Computed values

According to GGA-PBE, the fergusonite LaNbO<sub>4</sub> (010) surface (5.7 Å film) has an E<sub>vac</sub> − E<sub>VBM</sub> of 6.59 eV.
At the PBEsol+D3(BJ) level, an ultrathin sheet of BiSb<sub>5</sub>Te<sub>9</sub> in Cm (2 layers) shows an E<sub>vac</sub> − E<sub>VBM</sub> of 4.78 eV.
According to GGA-PBE, the Ga<sub>3</sub>AsSb<sub>2</sub> (11-20) surface in P3m1 (6.3 Å film) has an E<sub>vac</sub> − E<sub>VBM</sub> of 4.60 eV.
According to r²SCAN, the (010) surface of HgP4 in P21/c (7.8 Å film) has an E<sub>vac</sub> − E<sub>VBM</sub> of 5.08 eV.
According to GGA-PBE, the rock-salt LiH (110) surface (9.8 Å film) has an E<sub>vac</sub> − E<sub>VBM</sub> of 4.27 eV.
According to HSE06, the TaAs (100) surface in I4<sub>1</sub>md (3.5 Å film) (remark: doubtful: the step to a band edge, which was taken from another method's bands, may not hold here) has an E<sub>vac</sub> − E<sub>VBM</sub> of 5.09 eV.
At the PBE+D3(BJ) level, the BaSrO<sub>4</sub> (100) surface in Pmn2<sub>1</sub> (10.1 Å film) shows an E<sub>vac</sub> − E<sub>VBM</sub> of 3.39 eV.
According to LDA, a neutral Ge vacancy (V<sub>Ge</sub>) in a sheet of GeSb<sub>2</sub>Se<sub>2</sub>Te<sub>2</sub> (28-atom cell) (remark: doubtful) has an E<sub>vac</sub> − E<sub>VBM</sub> of 5.63 eV.
At the HSE06@PBE level, an ultrathin sheet of PbBr<sub>2</sub> in Pnma (1 layer) shows an E<sub>vac</sub> − E<sub>VBM</sub> of 7.59 eV.
At the LDA level, an ultrathin sheet of CuSb<sub>4</sub>AlTe<sub>8</sub> in C2/m (1 layer) shows an E<sub>vac</sub> − E<sub>VBM</sub> of 4.72 eV.
At the vdW-DF-C09 level, the RbInS<sub>2</sub> (110) surface in I-42d (5.2 Å film) shows an E<sub>vac</sub> − E<sub>VBM</sub> of 4.70 eV.
According to TPSS, the BiSbSeTe<sub>2</sub> (010) surface in Cm (6.4 Å film) has an E<sub>vac</sub> − E<sub>VBM</sub> of 4.62 eV.
According to LDA, the Na<sub>2</sub>O (111) surface in Fm-3m (16.0 Å film) has an E<sub>vac</sub> − E<sub>VBM</sub> of 3.40 eV.
According to RPBE, the InGa<sub>2</sub>Al<sub>2</sub>As<sub>5</sub> (010) surface in Imm2 (4.0 Å film) has an E<sub>vac</sub> − E<sub>VBM</sub> of 5.00 eV.
According to GGA-PBEsol, the tetragonal LaVO<sub>4</sub> (100) surface (3.8 Å film) has an E<sub>vac</sub> − E<sub>VBM</sub> of 6.84 eV.
According to PBE+D3(BJ), an ultrathin sheet of BiSbSTe<sub>2</sub> in R3m (1 layer) (remark: doubtful) has an E<sub>vac</sub> − E<sub>VBM</sub> of 5.09 eV.